Formula	Symmetry	System	Theory	Result
orthorhombic SrLa₃MgAlO₈	#38	electron transport	HSE06 with spin–orbit coupling	Seebeck coefficient S at T = 300 K and doping concentration 1e+18 cm⁻³ -410 μV/K; Seebeck coefficient S at T = 300 K and doping concentration 1e+19 cm⁻³ -219 μV/K; Seebeck coefficient S at T = 300 K and doping concentration 1e+20 cm⁻³ -74 μV/K
rhombohedral ScTiN₂	#166	-	r2SCAN meta-GGA	dω/dP of the highest-frequency phonon 3.2 cm-1/GPa; Grüneisen parameter of the highest-frequency mode 1.28; minimum mode Grüneisen parameter γ_min (ω ≥ 50 cm-1) 1.28; bulk modulus B 253 GPa
hexagonal EuCuSb	#194	-	DFT (PBEsol)	electrical resistivity along the a axis at 300 K 26 μΩ·cm; resistivity ρc at T = 300 K 97 μΩ·cm
Sr3Sn2MoO9	C2/m	-	r2SCAN+U	first-neighbor distance r(Mo–O) 1.99 Å; first-neighbor distance r(Sn–O) 2.02 Å; first-neighbor distance r(Sr–O) 2.62 Å